Computed values

- Mo((CH3)3CN)2(N(CH3)2)2 adsorbed on Si-terminated tetragonal MoSi2(112) precovered with 2.4 N(CH3)2 per nm², periodic surface cell of 1.65 square nanometres: rev-vdW-DF2 net Bader charge on the adsorbate -0.55 e, work function change on adsorption -0.87 eV, highest harmonic wavenumber of the adsorbate 3069 cm-1
- adsorbed BCl3 on Ge(111):H with every surface Ge site bearing one H, molecularly adsorbed at 0.80 per nm²: r2SCAN+rVV10 net Bader charge on the adsorbate -0.01 e, vacuum level shift on adsorption -0.04 eV
- AlH(CH3) adsorbed on Al-terminated RuAl(100) precovered with 5.6 Cl per nm², 1.07 nm² cell: rev-vdW-DF2 (remark: the search may have missed a lower arrangement of the layer) net Bader charge on the adsorbate 0.58 e, work function change on adsorption -0.34 eV, highest harmonic wavenumber of the adsorbate 3008 cm-1
- AlH3(N(CH3)3) adsorbed on Ru(0001) precovered with 1.3 hfac per nm², 1.59 nm² cell, hfac: hexafluoroacetylacetonate: rev-vdW-DF2 (remark: it may split as it lands) net Bader charge on the adsorbate 0.93 e, work function change on adsorption -1.13 eV, highest harmonic wavenumber of the adsorbate 3047 cm-1
- AlI4 on the Al-terminated (110) surface of D0₂₃ ZrAl3: rev-vdW-DF2 (remark: some starts fell apart, so it may be short-lived) net Bader charge on the adsorbate -0.77 e, work function change on adsorption (one adsorbate per 1.47 nm²) 0.41 eV, highest harmonic wavenumber of the adsorbate 365 cm-1
- SiH(NMe2)3 adsorbed on fluorinated bixbyite In2O3(111), with 3.4 bridging F per nm², molecularly adsorbed at 0.56 per nm²: r2SCAN+rVV10 (remark: at best metastable, as a reacted form is lower in r2SCAN+rVV10; a bond of the surface opens) net Bader charge on the adsorbate 0.31 e, vacuum level shift on adsorption -0.63 eV
- MoI4(ads) on Zn-precovered Mo(110) with an Zn areal density of 14.3 × 10^14 cm⁻², periodic surface cell of 1.12 square nanometres: rev-vdW-DF2 net Bader charge on the adsorbate -0.97 e, work function change on adsorption 0.08 eV, highest harmonic wavenumber of the adsorbate 174 cm-1
- SiF4 adsorbate on RuSi(110) in the CsCl structure, terminated by both Ru and Si, carrying 14.4 preadsorbed Si per nm², periodic surface cell of 0.97 square nanometres: rev-vdW-DF2 net Bader charge on the adsorbate -0.05 e, work function change on adsorption 0.03 eV, highest harmonic wavenumber of the adsorbate 980 cm-1
- atomic I adsorbed on Si-terminated CoSi2(111) precovered with 1.3 iPr-amd per nm², 1.49 nm² cell, iPr-amd: N,N'-diisopropylacetamidinate: rev-vdW-DF2 net Bader charge on the adsorbate -0.34 e, work function change on adsorption 0.07 eV, highest harmonic wavenumber of the adsorbate 101 cm-1
- atomic I adsorbed on Ni/Si-terminated NiSi(111) precovered with 1.3 iPr-amd per nm², 1.54 nm² cell, iPr-amd: N,N'-diisopropylacetamidinate: rev-vdW-DF2 (remark: the layer rearranges into a higher form than its reference, and a lower one may exist) net Bader charge on the adsorbate -0.49 e, work function change on adsorption 0.11 eV, highest harmonic wavenumber of the adsorbate 114 cm-1
- SiH4 adsorbed on Si-terminated PtSi(011) (axes b < a < c) precovered with 3.8 CH2CHCH2 per nm², periodic surface cell of 1.58 square nanometres: rev-vdW-DF2 net Bader charge on the adsorbate 0.00 e, work function change on adsorption 0.01 eV, highest harmonic wavenumber of the adsorbate 2177 cm-1
- CHC(O)CC(CH)O/Ir(100): rev-vdW-DF2 net Bader charge on the adsorbate -0.73 e, work function change on adsorption (one adsorbate per 1.19 nm²) 0.60 eV, highest harmonic wavenumber of the adsorbate 2994 cm-1
- AsH3 adsorbed on a free monolayer of MoS2, with one top S in 16 missing, coverage 0.72 per nm², intact: r2SCAN+rVV10 net Bader charge on the adsorbate 0.01 e, vacuum level shift on adsorption -0.06 eV
- SiCl adsorbed on C-precovered (8.9 nm⁻²) Si-terminated Mo3Si(110), periodic surface cell of 1.35 square nanometres: rev-vdW-DF2 (remark: the surface itself rearranges; the layer rearranges into a higher form than its reference, and a lower one may exist; may include a further rebuilding of the surface) net Bader charge on the adsorbate -0.12 e, work function change on adsorption 0.24 eV, highest harmonic wavenumber of the adsorbate 492 cm-1
- AlEt3 adsorbed on amorphous HfO2 with 6.7 F per nm², coverage 0.84 per nm², intact: r2SCAN+rVV10 (remark: one small patch, and a learned potential made the glass; the surface is metastable, as it has a lower form) net Bader charge on the adsorbate 0.14 e, vacuum level shift on adsorption -0.07 eV
- SiH4/Rh(111) precovered with hfac at a density of 1.3 nm⁻², 1.57 nm² cell, hfac: hexafluoroacetylacetonate: rev-vdW-DF2 (remark: an adsorbed state may be short-lived; only a state on top of the layer, and a chemisorbed one may have been missed; it may split as it lands) net Bader charge on the adsorbate 0.03 e, work function change on adsorption -0.01 eV, highest harmonic wavenumber of the adsorbate 2190 cm-1
- AlH(CH3)2 on dmap-precovered Al/Ni-terminated NiAl(110) (2.4 dmap/nm²), 1.64 nm² cell, dmap: 1-dimethylamino-2-propoxide: rev-vdW-DF2 (remark: the layer rearranges into a higher form than its reference, and a lower one may exist; an adsorbed state may be short-lived; the layer has a lower arrangement that the search missed) net Bader charge on the adsorbate 0.23 e, work function change on adsorption 0.37 eV, highest harmonic wavenumber of the adsorbate 3026 cm-1
- adsorbed OH on tetragonal WSi2(112) (Si termination, 12.9 O/nm² preadsorbed), periodic surface cell of 1.24 square nanometres: rev-vdW-DF2 (remark: the surface itself rearranges; the layer rearranges into a higher form than its reference, and a lower one may exist; may include a further rebuilding of the surface) net Bader charge on the adsorbate -0.79 e, work function change on adsorption -0.16 eV, highest harmonic wavenumber of the adsorbate 3640 cm-1
- SiH2Cl2 adsorbed on Nb-precovered (16.9 nm⁻²) Si-terminated NbSi2(10-12), periodic surface cell of 1.53 square nanometres: rev-vdW-DF2 (remark: the surface itself rearranges; an adsorbed state may be short-lived; it may split as it lands; the layer has a lower arrangement that the search missed; the layer is metastable) net Bader charge on the adsorbate -1.24 e, work function change on adsorption 0.25 eV, highest harmonic wavenumber of the adsorbate 1464 cm-1
- AlI3/θ-CuAl2(001) (Al termination, I precoverage 6.8 nm⁻²), periodic surface cell of 1.46 square nanometres: rev-vdW-DF2 (remark: the surface itself rearranges) net Bader charge on the adsorbate 0.02 e, work function change on adsorption -0.06 eV, highest harmonic wavenumber of the adsorbate 412 cm-1
- AlH(CH3) adsorbed on Al-terminated Al3Ti(110) precovered with 6.4 I per nm², 1.4 nm² cell: rev-vdW-DF2 (remark: a pose with a barely broken bond is lower; an adsorbed state may be short-lived; the layer has a lower arrangement that the search missed) net Bader charge on the adsorbate 0.65 e, work function change on adsorption -0.36 eV, highest harmonic wavenumber of the adsorbate 3026 cm-1
- Al(CH3)2Cl adsorbed on Al/Sc-terminated Al3Sc(111) precovered with 4.3 N(CH3)2 per nm², 1.16 nm² cell: rev-vdW-DF2 (remark: the surface itself rearranges; the layer rearranges into a higher form than its reference, and a lower one may exist; an adsorbed state may be short-lived) net Bader charge on the adsorbate -0.02 e, work function change on adsorption 0.21 eV, highest harmonic wavenumber of the adsorbate 3012 cm-1
- PH3 on a Si(100)-(2×1) slab whose dimer atoms each carry one Br, molecularly adsorbed at 0.85 per nm²: r2SCAN+rVV10 net Bader charge on the adsorbate 0.01 e, vacuum level shift on adsorption -0.03 eV
- WCl5 on the pristine bixbyite Y2O3 (111) surface, molecularly adsorbed at 0.52 per nm²: r2SCAN+rVV10 net Bader charge on the adsorbate -0.55 e, vacuum level shift on adsorption 0.68 eV, magnitude of the adsorbate's Hirshfeld spin moment 1.00 μB